| Crystal | Space group | Case | Method | Remark | Result |
|---|---|---|---|---|---|
| ZrPtSe2Te2 | P3m1, #156 | Bi dopant on a Se site (next to 3 Zr), 1/8 substitution | r2SCAN+SOC | doubtful: it includes the strain energy of another functional's geometry | ΔE_sub 2.35 eV |
| AuAlClBr3 | P1, #1 | sheet, 2 monolayers | HSE06+D3 | - | calculated electronic band gap 3.94 eV |
| ZrPdAg | P63/mmc, #194 | (11-20) slab, 4.7 Å slab | r2SCAN | - | calculated electronic band gap 0.00 eV |
| SrCa2Ga2 | I4/mmm, #139 | (100) slab, 7.3 Å slab | PBEsol | - | vacuum work function 2.92 eV |
| Sc3GeTe2 | C2/c, #15 | (010) slab, 6.0 Å slab | r2SCAN+SOC | - | electronic DOS in a window of about ±0.2 eV centered on the Fermi energy 0.538 states/eV per atom |
| InPd4BiSb2 | Imm2, #44 | - | r2SCAN | - | speed of sound (shear waves, polycrystal) 1.661 km/s; elastic-constant Debye temperature TD 202.8 K |
| MnCr2O8 | P-3, #147 | sheet, 1 monolayer | rVV10 | - | formation energy -1.76 eV per atom |
| Mg2Ni4C | I41/amd | (001) surface, 11.2 Å film | BEEF-vdW | doubtful: it includes the strain energy of another functional's geometry | surface formation energy 1.36 J m⁻² |
| Ti4WCo3 | P4/mmm | (110) surface, 6.4 Å film | EAM (force field) | - | surface formation energy 1.77 J m⁻² |
| α-Sn | Fd-3m | Cr substituting for Sn, 1 in 32 | r2SCAN | - | electronic DOS in a window of about ±0.4 eV centered on the Fermi energy 0.185 states/eV per atom; maximum site-projected spin moment 3.725 μB |
| Zr2TiPd5 | I4/mmm | - | PET-OMat-S (machine-learned potential) | - | formation energy -0.71 eV per atom |
| Mg2CoSn | P63/mmc, #194 | - | mTASK | - | electronic DOS in a window of about ±0.4 eV centered on the Fermi energy 0.606 states/eV per atom |
| Mn3CuFe6Al6 | C2, #5 | - | MACE-MPA-0 (machine-learned potential) | - | shear modulus (VRH average) 63.92 GPa; Young's modulus E in the Hill approximation 163.5 GPa; highest phonon frequency at q = 0 for the cell used in the calculation 360.8 cm⁻¹; energy of mixing ΔE_mix (reference states: Mn2Fe3Al3 and Cu2Fe3Al3, both in space group Immm) 19.71 meV atom⁻¹; Voigt-Reuss-Hill Poisson ratio ν_VRH 0.279; speed of sound (longitudinal, polycrystalline) 5.741 km/s |
| LaTaO4 | I41/a, #88 | (001) slab, 11.5 Å slab | vdW-DF2 | doubtful: it includes the strain energy of another functional's geometry | surface formation energy 0.81 J m⁻² |
| Cu2AgInTiSe4 | P-42m, #111 | - | rMS-RPBEl | - | calculated electronic band gap 1.26 eV |
| WMo5N3 | P3m1, #156 | - | r2SCAN | - | electronic DOS in a window of about ±0.4 eV centered on the Fermi energy 0.554 states/eV per atom |